Calculated properties

| Formula | Symmetry | Case | Functional | Remark | Result |
|---|---|---|---|---|---|
| zinc-blende SiGe | F-43m | Pd on Si's site, an ordered alloy, in its lowest form at each charge | DD-r2SCAN | not checked against measurements | relaxation volume for q = +1, EF at the VBM 1.5 Å³; relaxation volume in charge state +1 with the Fermi level at the conduction band minimum -1.2 Å³; min. slope of formation energy vs. (001) biaxial tensile strain across orientational variants of the defect, q = +1, EF = VBM -50 meV/%; biaxial strain coefficient of the defect formation energy ((001) plane, tensile positive), highest value over all orientations, charge state +1, Fermi energy at the valence-band edge 9 meV/%; lowest slope of formation energy vs. tensile strain among defect orientations, uniaxial stress along [110], charge +1, Fermi level at the valence band maximum -71 meV/%; max ∂E_form/∂ε for [110] uniaxial stress, tension positive, maximum taken over orientations, charge state q = +1, εF = VBM 23 meV/% |
| wurtzite AlN | P63mc | S on N's site, in its lowest form at each charge | HSE | not checked against measurements | relaxation volume for q = +1, EF at the VBM 12.2 Å³; relaxation volume in charge state +1 with the Fermi level at the conduction band minimum 19.2 Å³; gradient of formation energy against tensile biaxial strain, (001) plane, charge +1, p-type limit (EF at VBM) -140 meV/%; strain derivative of the defect formation energy under uniaxial tension along [100], charge state +1, Fermi level at the VBM -50 meV/% |
| InGaZnO4 (indium gallium zinc oxide) | P2/m, no. 10 | interstitial hydrogen atom complexed with an indium-site vacancy (H_i–V_In), ordered cation arrangement, most stable geometry at each charge q | r²SCAN | not checked against measurements | relaxation volume for q = -2, EF at the VBM -1.2 Å³; relaxation volume in charge state -2 with the Fermi level at the conduction band minimum -7.5 Å³; gradient of formation energy against tensile biaxial strain, (001) plane, charge -2, p-type limit (EF at VBM) -20 meV/%; strain derivative of the defect formation energy under uniaxial tension along [100], charge state -2, Fermi level at the VBM 19 meV/% |
| beta-trisilicon tetranitride | P63/m, no. 176 | phosphorus incorporated on the silicon sublattice complexed with carbon incorporated on the silicon sublattice (PSi–CSi), charge-state-specific ground-state geometry | HSE | not checked against measurements | relaxation volume for q = -1, EF at the VBM -5.5 Å³; relaxation volume in charge state -1 with the Fermi level at the conduction band minimum -7.7 Å³; gradient of formation energy against tensile biaxial strain, (001) plane, charge -1, p-type limit (EF at VBM) 217 meV/%; lowest slope of formation energy vs. tensile strain among defect orientations, uniaxial stress along [100], charge -1, Fermi level at the valence band maximum 48 meV/%; max ∂E_form/∂ε for [100] uniaxial stress, tension positive, maximum taken over orientations, charge state q = -1, εF = VBM 90 meV/% |